{"compound": "B3 Li1", "space_group": "R-3m", "method": "r2SCAN", "bulk modulus [GPa]": 129}
{"compound": "Ba1 In2 O4", "space_group": "Fd-3m", "method": "r2SCAN+rVV10", "bulk modulus [GPa]": 125}
{"compound": "BaGe2", "space_group": "Cmmm", "method": "r2SCAN", "bulk modulus [GPa]": 42}
{"compound": "Ca1 Gd1 Mg6", "space_group": "Fm-3m", "method": "r2SCAN", "bulk modulus [GPa]": 36}